Crystal & Space group & System & Functional & Remark & Electron effective mass [m_e] \\
\hline
Zr2S3Se & - & 2D sheet, under an in-plane biaxial strain of +1.6% & LDA+SOC & doubtful & 2.05 \\
Pb3ZrTi2O9 & P4mm & +2% biaxial strain in the (001) plane & PBEsol & - & 0.83 \\
Cs2Pt3S2Se2 & Fmm2 & +2% biaxial strain in the (001) plane & PBE & doubtful & 1.11 \\
SiGe & Imm2, orthorhombic & uniaxially strained by -0.8% along [100] & PW91 & - & 0.25 \\
MoWS2Se2 & P-6m2, hexagonal & - & r2SCAN+rVV10 & - & 0.49 \\
CdAgPO4 & Cmcm, orthorhombic & - & PBEsol & - & 0.35 \\
CsHgSbSe3 & Cmc21, orthorhombic & biaxially strained by +2% in the (100) plane & LDA & - & 0.21 \\
Si2P2O & Cmc21 & +2% biaxial strain in the (001) plane & PBE & - & 0.49 \\
Al4AsP3 & P-43m, cubic & - & LDA & - & 0.29 \\
Zr3Se2S4 & P-1, triclinic & +1% (001) biaxial strain, out-of-plane dimension fixed & TASK & doubtful & 0.70 \\
sodium indium telluride (NaInTe2) & I4/mcm, tetragonal & P = 1 GPa & GLLB-SC & - & 0.25 \\
lead oxide (Pb2O3) & P21/c, monoclinic & uniaxially strained by +1.2% along [100] & PBE & doubtful & 1.60 \\
Pb2ZrSnO6 & P4mm & -3.6% uniaxial strain along [001], other dimensions held & PBEsol & - & 0.31 \\
ScInN2 & P4/mmm & -1% uniaxial strain along [110] & PBEsol & - & 0.12 \\
scandium indium nitride (Sc5InN6) & Cmmm, orthorhombic & biaxially strained by -0.75% in the (100) plane & optB88-vdW & - & 0.28 \\
In2GaAlO6 & Cm & - & LDA & - & 0.23 \\
tetragonal ZrO2 & - & - & GLLB-SC & - & 1.02 \\
calcite LuBO3 & - & biaxially strained by +2% in the (0001) plane & r2SCAN+D3(BJ) & - & 0.44 \\
CdZnSeTe & P3m1, trigonal & biaxially strained by +2.25% in the (11-20) plane & PBEsol & - & 0.05 \\
cubic perovskite CsCaBr3 & - & - & PBEsol & - & 0.33 \\
BiSbSeTe2 & - & sheet, +3% uniaxial strain in its plane, at right angles to a shortest lattice vector & GLLB-SC & - & 0.11 \\
SnSi4Ge5 & Cm, monoclinic & uniaxially strained by +2.4% along [001] & PBEsol & doubtful: the gap is so narrow that the bands may be inverted & 0.13 \\
yttrium gallium aluminum arsenide (Y4GaAlAs6) & P3m1, trigonal & - & r2SCAN & - & 0.12 \\
cesium rubidium hydride (CsRbH2) & P4/mmm, tetragonal & - & WC+SOC & - & 0.38 \\